Relaxed structures from a DFT study of these cases:
- an O vacancy with added N near the interface of amorphous Al2O3 on amorphous InGaZn4O7
- an O vacancy near the interface of amorphous Al2O3 on amorphous InGaZn4O7

They can include metastable forms and reference structures, such as a clean host or a free molecule. Learned potentials proposed many of the starting structures, and made any amorphous part.

A periodic cell (Al52Ga11In11NO154Zn44, charge +4, net moment 1 μB), relaxed in HSE06:
273
Lattice="11 0 0 0 11 0 0 0 25.5228" pbc="T T T"
Zn 3.448 4.501 -0.002
O 2.235 0.433 0.07
Al 3.673 1.453 0.127
Zn 0.577 1.393 0.248
O 8.632 7.779 0.247
Al 10.75 4.634 0.277
N 5.47 4.145 0.361
Zn 2.253 7.102 0.383
Zn 10.586 7.96 0.522
Zn 5.129 8.631 0.454
Ga 6.683 0.533 0.56
O 7.056 9.763 0.665
O 3.245 8.916 0.778
In 7.847 5.839 0.88
O 3.041 5.71 1.408
O 6.115 7.194 1.426
Zn 8.666 2.306 1.494
O 4.029 1.994 1.757
O 10.48 1.602 1.865
O 10.925 4.527 2.054
O 0.917 7.651 2.066
O 6.927 1.405 2.154
O 7.823 4.005 2.152
In 7.792 8.504 2.208
Zn 4.553 6.506 2.415
In 5.768 3.191 2.549
Zn 1.409 5.731 2.567
O 8.761 6.633 2.646
Zn 2.428 8.963 2.663
Zn 10.79 10.944 2.865
O 9.592 9.392 3.007
O 1.753 10.75 3.05
Ga 3.119 1.025 3.106
Zn 0.403 2.87 3.162
O 4.881 4.896 3.454
Zn 10.569 7.737 3.566
O 3.876 7.946 3.599
O 7.028 9.601 3.749
O 4.502 0.065 3.821
O 2.241 2.526 3.817
In 8.982 4.855 3.752
Zn 6.452 0.6 3.903
O 5.686 2.469 4.521
O 1.969 5.538 4.452
Zn 5.285 9.022 4.491
O 10.292 3.473 4.692
Ga 8.75 10.023 4.692
O 10.361 0.186 4.83
In 3.375 3.944 4.809
O 1.022 8.441 4.805
Zn 5.766 5.784 4.978
O 9.993 6.374 5.077
Zn 2.686 7.359 5.07
O 7.612 5.058 5.347
Zn 1.131 10.399 5.272
O 7.772 0.428 5.458
O 6.428 7.433 5.629
Zn 4.443 0.683 5.701
In 0.416 4.908 5.773
O 9.021 8.675 5.918
Zn 9.495 1.528 6.018
Ga 8.197 6.914 5.997
O 2.583 0.384 6.145
O 4.722 4.604 6.192
O 5.046 9.832 6.24
In 6.586 3.288 6.258
In 10.899 8.035 6.574
O 1.874 3.657 6.659
O 3.35 7.74 6.821
Zn 1.596 1.702 7.031
Zn 6.676 10.801 6.957
O 5.535 1.521 7.157
O 8.332 2.553 7.213
Zn 5.443 8.188 7.285
Zn 3.029 9.676 7.326
O 0.633 6.254 7.42
O 0.939 9.597 7.354
O 10.801 1.472 7.607
O 8.725 6.866 7.822
Zn 4.742 5.087 8.074
Zn 2.459 6.846 8.238
O 6.408 4.104 8.299
O 6.761 9.56 8.417
Ga 1.98 3.874 8.533
Zn 4.254 1.214 8.612
Zn 9.805 2.83 8.603
O 5.569 6.771 8.585
Zn 0.164 10.817 8.623
Zn 6.997 2.311 8.805
O 2.576 2.169 8.913
Zn 7.295 5.756 8.911
Zn 10.281 5.824 8.88
O 3.895 10.334 8.954
O 3.131 5.13 9.15
In 8.361 8.549 9.215
O 0.339 4.064 9.331
O 8.764 4.533 9.456
O 9.594 10.141 9.635
O 2.36 7.758 9.86
O 5.705 1.39 9.976
O 8.595 2.048 10.066
Zn 5.702 10.231 10.077
O 10.444 7.11 10.295
O 1.212 10.963 10.262
Zn 5.511 7.304 10.436
O 7.527 7.119 10.452
In 2.87 9.614 10.695
Ga 8.632 0.351 10.768
In 2.156 1.683 10.992
Ga 1.101 7.26 11.062
Ga 8.347 3.539 11.232
O 7.275 10.279 11.235
Zn 0.405 4.38 11.341
Zn 3.467 5.092 11.257
O 4.772 8.867 11.28
Ga 5.366 2.434 11.425
O 6.562 3.853 11.406
Zn 10.837 9.984 11.411
O 3.684 3.169 11.567
O 9.565 4.845 11.747
Zn 8.976 6.939 11.746
O 3.469 0.316 11.855
O 4.94 6.13 11.948
O 1.687 5.742 12.023
O 1.217 8.8 12.05
O 0.724 2.653 12.138
O 9.803 0.415 12.157
O 9.424 8.629 12.65
Zn 6.443 5.291 12.797
O 8.435 2.552 12.897
Zn 4.719 7.823 12.981
Zn 7.781 9.575 12.958
Ga 10.203 1.956 13.127
O 5.602 1.597 13.152
Al 4.105 0.495 13.453
O 8.03 6.179 13.579
Zn 9.688 5.226 13.742
Zn 0.039 8.534 13.677
O 2.999 7.487 13.867
Al 1.973 6.044 14.008
Ga 7.067 2.4 14.101
Zn 1.586 2.631 14.147
Zn 4.279 3.238 14.051
O 6.386 8.248 14.082
O 2.689 4.398 14.216
O 0.192 6.6 14.178
O 4.257 9.918 14.323
O 0.227 1.19 14.392
O 3.213 1.602 14.398
O 10.472 3.645 14.362
O 6.166 4.047 14.354
O 7.221 10.636 14.53
O 1.256 9.564 14.845
Al 7.643 7.263 14.949
Al 2.87 8.867 14.928
Al 5.856 9.676 15.155
Al 0.381 10.938 15.523
O 7.766 1.882 15.728
O 9.167 7.717 15.796
Al 8.187 0.191 15.864
O 9.716 10.353 15.89
O 4.346 5.688 15.954
O 1.772 6.012 15.963
Al 0.079 6.687 16.012
Al 10.688 3.704 16.086
Al 2.913 4.449 16.097
Al 5.851 4.717 16.067
O 1.446 3.233 16.235
O 4.542 3.228 16.164
O 6.957 6.276 16.255
O 5.303 0.067 16.541
O 10.029 5.339 16.546
O 3.196 8.377 16.583
O 6.622 8.874 16.583
Al 9.729 8.927 16.937
O 0.861 0.472 17.047
Al 4.733 1.696 17.002
O 7.25 4.057 17.126
O 0.316 8.148 17.082
O 9.786 2.787 17.229
Al 3.487 6.529 17.324
Al 1.565 1.942 17.465
Al 7.895 2.406 17.532
Al 8.436 5.338 17.466
O 7.796 0.122 17.643
Al 6.456 7.467 17.741
Al 1.901 8.64 17.795
Al 6.242 10.229 17.79
O 3.235 1.455 17.929
O 3.049 4.758 17.871
O 6.022 2.136 18.195
O 5.048 6.557 18.312
O 7.792 6.617 18.606
O 2.443 7.216 18.626
O 9.34 9.341 18.632
O 1.031 2.921 18.845
O 5.898 8.916 18.873
O 2.124 10.004 18.856
O 8.722 1.91 19.139
Al 10.131 3.045 19.072
O 9.142 4.568 19.063
Al 8.894 0.137 19.253
Al 3.173 0.344 19.307
Al 2.364 4.133 19.306
Al 5.527 3.106 19.534
O 4.824 10.969 19.807
O 3.797 3.121 20.003
Al 5.135 6.114 19.996
Al 9.875 8.359 19.994
O 6.275 4.682 20.119
O 1.168 5.259 20.08
Al 8.209 5.63 20.102
O 0.605 8.34 20.148
O 10.548 0.17 20.244
Al 2.015 6.968 20.311
Al 4.901 9.025 20.347
Al 1.062 10.067 20.4
O 7.62 10.919 20.529
O 3.573 5.768 20.653
O 9.347 6.839 20.692
O 2.166 0.509 20.761
O 10.577 2.964 20.937
O 5.803 7.428 20.944
O 3.222 8.592 20.957
Al 6.034 0.5 21.104
O 5.992 2.347 21.095
Al 0.601 4.308 21.405
O 9.207 9.117 21.474
Al 10.812 1.347 21.646
Al 3.945 2.827 21.79
Al 6.563 3.96 21.948
O 7.957 5.22 21.908
O 5.492 9.746 21.892
O 2.251 3.682 22.04
O 1.859 6.759 22.13
Al 8.375 10.531 22.124
Al 8.969 7.524 22.277
O 0.849 10.089 22.367
Al 2.342 0.344 22.524
O 4.036 1.163 22.502
O 4.847 4.239 22.506
Al 3.439 5.546 22.478
O 9.34 1.007 22.571
Al 5.814 7.952 22.671
Al 2.91 8.229 22.706
O 10.746 4.932 22.841
O 6.806 0.475 22.91
O 1.11 1.613 22.986
O 7.76 3.239 23.137
O 4.292 7.097 23.103
O 7.495 7.601 23.226
Al 8.999 4.544 23.253
O 10.411 7.62 23.296
Al 10.638 9.4 23.531
O 3.239 10.001 23.507
Al 5.068 10.677 23.477
Al 8.026 1.605 23.597
Al 0.826 6.462 23.604
Al 1.736 3.243 23.763
O 8.855 9.841 23.795
O 2.363 5.161 23.978
O 1.921 8.004 24.214
O 5.814 9.069 24.193
O 3.19 2.794 24.674
Al 7.664 8.836 24.653
O 9.117 4.778 25.038
O 5.096 0.558 25.097
O 0.502 3.225 25.067
Al 2.151 9.695 25.064
O 6.274 4.779 25.208
O 0.305 9.678 25.175
O 8.074 1.478 25.311
O 0.392 6.205 25.357

A periodic cell (Al52Ga11In11O155Zn44), relaxed in r2SCAN:
273
Lattice="11 0 0 0 11 0 0 0 25.5228" pbc="T T T"
Al 3.664 1.49 0.08
O 8.596 7.735 0.222
Zn 0.582 1.415 0.295
Al 10.687 4.629 0.327
O 5.557 3.583 0.401
Zn 2.237 7.051 0.403
Zn 5.101 8.684 0.517
Ga 6.647 0.528 0.587
Zn 10.517 7.887 0.642
O 7.047 9.758 0.659
O 3.212 8.923 0.791
In 7.621 5.718 0.865
O 3.075 5.641 1.341
Zn 8.646 2.258 1.55
O 6.052 7.285 1.477
O 3.957 1.902 1.739
O 10.461 1.554 1.86
O 10.914 4.487 2.091
O 0.934 7.575 2.079
O 6.902 1.35 2.192
O 7.818 3.922 2.177
In 7.785 8.436 2.216
Zn 4.521 6.494 2.398
In 5.726 3.174 2.505
Zn 1.468 5.628 2.577
O 8.701 6.543 2.571
Zn 2.41 8.9 2.719
Zn 10.781 10.887 2.849
O 9.616 9.315 2.995
O 1.726 10.688 2.977
Ga 3.087 0.956 3.097
Zn 0.388 2.801 3.192
O 4.894 4.904 3.423
Zn 10.61 7.682 3.606
O 3.854 7.904 3.626
In 8.988 4.805 3.733
O 7.031 9.572 3.746
O 2.199 2.437 3.839
O 4.478 10.96 3.785
Zn 6.407 0.546 3.898
O 5.457 2.456 4.528
O 1.982 5.479 4.462
Zn 5.272 8.995 4.484
O 10.25 3.355 4.728
Ga 8.745 10.014 4.682
O 10.361 0.161 4.818
In 3.427 3.856 4.797
O 1.045 8.413 4.843
Zn 5.764 5.82 4.916
O 9.995 6.356 5.05
Zn 2.691 7.273 5.109
O 7.595 5.05 5.332
Zn 1.104 10.363 5.31
O 7.754 0.452 5.395
O 6.435 7.451 5.608
Zn 4.442 0.701 5.651
In 0.413 4.84 5.805
Zn 9.508 1.628 5.9
O 9.012 8.687 5.935
Ga 8.206 6.896 5.96
O 2.591 0.35 6.132
In 6.524 3.304 6.245
O 4.721 4.696 6.168
O 5.062 9.834 6.241
In 10.89 8.006 6.631
O 1.96 3.618 6.671
O 3.384 7.736 6.841
Zn 6.71 10.816 6.933
Zn 1.597 1.696 6.98
O 5.54 1.49 7.124
O 8.288 2.515 7.154
Zn 5.469 8.183 7.267
Zn 3.068 9.677 7.298
O 0.951 9.599 7.392
O 0.675 6.221 7.468
O 10.802 1.519 7.582
O 8.768 6.841 7.78
Zn 4.749 5.135 8.043
Zn 2.458 6.842 8.239
O 6.306 4.038 8.302
O 6.813 9.59 8.42
Zn 9.776 2.913 8.51
Ga 2.052 3.866 8.532
Zn 4.297 1.216 8.572
O 5.654 6.778 8.572
Zn 0.141 10.869 8.597
Zn 7.053 2.303 8.764
Zn 7.362 5.638 8.86
Zn 10.307 5.742 8.913
O 3.945 10.331 8.945
O 2.662 2.168 8.953
In 8.429 8.501 9.13
O 3.178 5.145 9.189
O 0.469 4.015 9.424
O 8.864 4.493 9.364
O 9.611 10.142 9.675
O 2.454 7.739 9.891
O 5.741 1.392 9.957
Zn 5.757 10.236 10.045
O 8.636 2.046 10.055
O 10.496 7.154 10.249
O 1.226 10.985 10.243
Zn 5.59 7.322 10.408
O 7.583 7.11 10.456
In 2.908 9.64 10.668
Ga 8.638 0.375 10.781
In 2.176 1.722 10.974
Ga 1.137 7.273 11.042
Ga 8.481 3.687 11.07
Zn 3.514 5.14 11.19
O 4.819 8.878 11.278
O 7.247 10.364 11.305
Ga 5.475 2.484 11.373
O 6.666 3.905 11.378
Zn 0.466 4.41 11.354
Zn 10.866 10.003 11.366
O 3.794 3.228 11.689
Zn 9.053 6.926 11.704
O 9.666 4.936 11.84
O 3.462 0.337 11.867
O 4.979 6.146 11.944
O 1.231 8.817 12.05
O 1.745 5.784 12.065
O 9.817 0.396 12.195
O 0.778 2.677 12.195
Zn 6.514 5.323 12.747
O 9.421 8.587 12.695
O 8.491 2.636 12.857
Zn 4.74 7.83 12.948
Zn 7.802 9.568 12.942
O 5.667 1.608 13.115
Ga 10.216 1.979 13.105
Al 4.154 0.551 13.434
O 8.033 6.17 13.635
Zn 0.059 8.559 13.657
Zn 4.264 3.326 13.838
Zn 9.706 5.247 13.766
O 3.039 7.516 13.888
Ga 7.111 2.46 14.039
Al 2.004 6.076 13.983
Zn 1.607 2.649 14.15
O 6.372 8.25 14.093
O 0.24 6.638 14.232
O 6.151 4.072 14.322
O 2.687 4.432 14.25
O 4.272 9.969 14.315
O 0.224 1.234 14.415
O 3.27 1.663 14.399
O 10.517 3.689 14.402
O 7.24 10.626 14.533
O 1.273 9.6 14.834
Al 2.895 8.919 14.913
Al 7.636 7.273 14.952
Al 5.861 9.688 15.14
Al 0.39 10.963 15.518
O 7.78 1.916 15.697
Al 8.204 0.228 15.834
O 9.133 7.739 15.83
O 9.729 10.38 15.888
Al 5.852 4.72 16.038
O 4.362 5.713 15.964
O 1.834 6.058 16.037
Al 0.136 6.703 16.047
Al 10.715 3.732 16.113
Al 2.97 4.428 16.11
O 4.549 3.261 16.174
O 1.472 3.25 16.265
O 6.953 6.294 16.277
O 5.298 0.091 16.536
O 10.067 5.374 16.602
O 3.203 8.445 16.584
O 6.588 8.891 16.591
Al 9.721 8.953 16.931
Al 4.723 1.719 16.98
O 0.871 0.485 17.053
O 7.267 4.07 17.103
O 0.319 8.197 17.08
O 9.803 2.794 17.237
Al 3.436 6.546 17.298
Al 1.567 1.962 17.49
Al 7.892 2.418 17.516
Al 8.427 5.375 17.461
O 7.797 0.151 17.621
Al 6.434 7.488 17.745
Al 1.904 8.695 17.788
Al 6.238 10.255 17.783
O 3.236 1.462 17.936
O 3.072 4.758 17.902
O 6.016 2.147 18.188
O 5 6.622 18.313
O 7.77 6.639 18.624
O 2.4 7.246 18.613
O 9.32 9.358 18.627
O 1.035 2.935 18.878
O 5.918 8.953 18.894
O 2.099 10.035 18.882
O 8.705 1.931 19.137
Al 10.12 3.064 19.082
O 9.117 4.58 19.06
Al 8.873 0.158 19.264
Al 3.154 0.377 19.342
Al 2.378 4.179 19.36
Al 5.508 3.092 19.547
O 4.8 10.984 19.826
O 3.777 3.079 20.032
Al 5.092 6.105 19.975
Al 9.827 8.345 19.984
O 6.234 4.685 20.085
O 1.105 5.29 20.067
Al 8.169 5.621 20.114
O 0.56 8.361 20.162
O 10.523 0.198 20.258
Al 1.965 6.997 20.303
Al 4.886 9.021 20.349
Al 1.023 10.088 20.433
O 7.594 10.948 20.527
O 3.517 5.727 20.608
O 9.332 6.817 20.706
O 2.145 0.507 20.8
O 10.533 2.986 20.938
O 5.77 7.406 20.934
O 3.198 8.575 20.944
Al 6.005 0.507 21.133
O 6.018 2.347 21.095
Al 0.548 4.341 21.41
O 9.123 9.114 21.425
Al 10.78 1.379 21.678
Al 3.877 2.824 21.835
O 7.913 5.177 21.894
O 5.483 9.727 21.889
O 2.21 3.728 22.025
Al 6.528 3.937 21.979
O 1.828 6.764 22.119
Al 8.348 10.535 22.132
Al 8.963 7.545 22.284
O 0.797 10.108 22.407
O 4.03 1.149 22.49
O 4.807 4.241 22.485
Al 3.386 5.539 22.469
Al 2.307 0.359 22.583
O 9.301 1.02 22.581
Al 5.798 7.92 22.678
Al 2.889 8.225 22.715
O 10.693 4.954 22.839
O 6.786 0.46 22.919
O 1.086 1.664 22.969
O 4.262 7.077 23.067
O 7.707 3.23 23.18
O 7.478 7.573 23.209
Al 8.949 4.543 23.289
O 10.412 7.638 23.275
O 3.226 9.968 23.483
Al 5.053 10.631 23.497
Al 7.992 1.599 23.644
Al 0.807 6.467 23.632
Al 10.625 9.395 23.615
Al 1.723 3.323 23.813
O 8.835 9.812 23.779
O 2.344 5.178 23.98
O 1.904 7.989 24.223
O 5.789 9.031 24.194
O 3.217 2.823 24.586
Al 7.641 8.812 24.679
O 9.066 4.753 25.05
O 5.068 0.523 25.085
O 0.471 3.243 25.08
Al 2.121 9.679 25.098
O 0.283 9.638 25.244
O 8.086 1.416 25.34
O 2.211 0.461 25.435
Zn 3.796 4.536 25.429
O 5.887 4.951 25.397
O 0.344 6.19 25.362
